Calculated properties

compound	space group	method	result
N4Rb2ThU	P2/m	DFT (r2SCAN)	b-axis electron effective mass 3.5 mₑ; effective electron mass at 5° to the c direction 3.8 mₑ; electron effective mass at 5° from the normal to the bc plane 32 mₑ
C2Na5Ni2O14P2	Pm	r²SCAN+U shifted to the HSE06 gap	calculated optical absorption onset relative to E_g 0.01 eV; direct absorption edge (α = 10 μm⁻¹) 1.24 eV; direct absorption coefficient at 589 nm 7.3 per μm; ideal PCE at 0.5 μm absorber thickness (direct transitions only) 29.7 %
GaInMnO4	Imma	r²SCAN+U	conduction-band effective mass 0.26 mₑ
SrSn4Se8	R-3m	r²SCAN+rVV10	width of the hyperbolic frequency range 0.37 eV; average interband ε₂ between 800 and 2500 nm 1.4